Calculated properties

Within r²SCAN+rVV10, the reaction O-Hf(MeCp)2(OMe)* → O-HfH(MeCp)2* + H2C=O (β-hydride elimination; following O-H* + Hf(MeCp)2Me(OMe) → O-Hf(MeCp)2(OMe)* + CH4; the grafted Hf is bonded to one O of the surface) on OH-terminated α-cristobalite SiO2(101), 4.9 single SiOH/nm² (lateral cell area of 1.63 nm²) is found to have a d(Hf-H) of the new bond, product of 1.87 Å.